Simulation summary

Calculations on a near-interface O vacancy in the Al-doped HfO2/SiO2/Si(001) gate stack (0.8 Å into the amorphous SiO2 from interface 2, the first interface of SiO2 with HfO2, total charge 0, reaction: Si-Si + H2O → Si-OH + H-Si) with r2SCAN meta-GGA (remark: one path at one site in one model; an end point may not be fully relaxed; not checked against measurements) yield a formation energy of the initial state from the neutral site and gas-phase H2O of 0.07 eV, an energy of the transition state with respect to the neutral site plus free H2O of 1.63 eV and an energy of the final state with respect to the neutral site plus free H2O of -1.23 eV.
With r²SCAN+rVV10, we obtain for a regular Al-O bond in the near-interface region of Al2O3 on the (001) surface of Si (1.8 Å into the amorphous Al2O3 from interface 1, the upper (001) face of Si against Al2O3, total charge 0, reaction: Al-O + H2O → Al-OH + H-O) (remark: one path at one site in one model; an end point may not be fully relaxed; the path dips below its start; not checked against measurements) a formation energy of the initial state from the neutral site and gas-phase H2O of -0.34 eV.
Calculations on a regular Si-O bond near the interface of amorphous Al2O3 on amorphous SiO2 (0.4 Å into the amorphous Al2O3 from interface 1, total charge 0, reaction: Si-O + H2O → Si-OH + H-O) with HSE06 hybrid DFT (remark: one path at one site in one model; the molecule starts bonded to another atom; not checked against measurements) yield a formation energy of the initial state from the neutral site and gas-phase H2O of -0.56 eV.
With HISS, we obtain for a normal Al-O bond close to the amorphous Al2O3/SnO(001) interface (0.4 Å into the amorphous Al2O3 from interface 1, total charge 0, reaction: Al-O + H2O → Al-OH + H-O) (remark: one path at one site in one model; may include a change elsewhere in the stack; not checked against measurements) a formation energy of the initial state from the neutral site and gas-phase H2O of 1.11 eV, an energy of the transition state with respect to the neutral site plus free H2O of 1.43 eV and an energy of the final state with respect to the neutral site plus free H2O of 0.06 eV.
Calculations on a-La2O3/a-SiO2 interface with a nearby oxygen vacancy (1.2 Å into the amorphous SiO2 from interface 1, total charge 0, reaction: Si-Si + H2O → Si-OH + H-Si) with RPBE (remark: one path at one site in one model; the reactants have a lower arrangement; not checked against measurements) yield a formation energy of the initial state from the neutral site and gas-phase H2O of 0.25 eV.
Calculations on an intact C–O bond near the interface between SiO2 and 4H-SiC(1-100) (0.4 Å into the amorphous SiO2 from interface 1, total charge 0, reaction: C-O + H2O → C-OH + H-O) with HISS (remark: one path at one site in one model; may include a change elsewhere in the stack; the reactants have a lower arrangement; not checked against measurements) yield a formation energy of the initial state from the neutral site and gas-phase H2O of 0.56 eV.